Task: estimate the PBEsol result for the neutral point defect Co$_{Fe}$ (next to 6 Co, 1 Fe and 7 Ga) in rhombohedral Fe$_{3}$Co$_{2}$Ga$_{3}$ [No. 160] (48-atom supercell, elemental reference states).
Answer: energy of formation -0.4 eV

Task: estimate the HSE06 result for the (100) surface of Pd2Au6Al [C2/m] (7.0 Å film).
Answer: electronic density of states near the Fermi level (within about 0.2 eV) 0.243 states/eV per atom

Task: estimate the WC result for tetragonal Y$_{2}$FeAl$_{4}$Ga$_{2}$ [No. 139].
Answer: electronic density of states near the Fermi level (within about 0.4 eV) 0.471 states/eV per atom, spin polarisation near the Fermi level -34.64 % and largest local magnetic moment (spin contribution) 1.407 Bohr magnetons

Q: What does PBEsol give for Se substituting for Bi in MgAgBi [P4/nmm] (1 in 8)?
A: The energy of substitution is -0.5 eV.

Q: What does optB88-vdW give for tetragonal ScZrIr$_{2}$ [No. 123]?
A: The electronic density of states near the Fermi level (within about 0.4 eV) is 0.638 states/eV per atom.

Task: estimate the LAK result for orthorhombic Rb$_{2}$PdBr$_{3}$I [No. 38] (remark: doubtful).
Answer: direction-averaged hole mass m$_{h}$ (harmonic mean) 2.210 mₑ

Task: estimate the HSE06 result for Sn substituting for In (site 2 of 2) in In2Ga5P7 [Cm] (1 in 4) (remark: doubtful: it includes the strain energy of another functional's geometry).
Answer: energy of substitution 1.7 eV

Task: estimate the r2SCAN result for a (10-10)-oriented surface of hexagonal Sc$_{2}$Mn$_{3}$Ge [No. 194] (film 12.7 angstroms in thickness) (remark: doubtful).
Answer: work function φ 3.4 eV